Calculated properties

* ionizing collision of an electron with a free AuBr molecule yielding Au + Br⁺ + 2e: PBE0-D3(BJ)//ωB97X-D3(BJ) (remark: not checked against measurements; includes a large, rough spin-orbit shift) thermochemical threshold energy at 0 K 14.35 eV
* gas-phase dissociative electron attachment e⁻ + Rh(allyl)(CO) → Rh(CO) + allyl⁻: B2GP-PLYP-D3(BJ)//ωB97X-D3(BJ) (remark: not checked against measurements) thermochemical threshold energy at 0 K 2.60 eV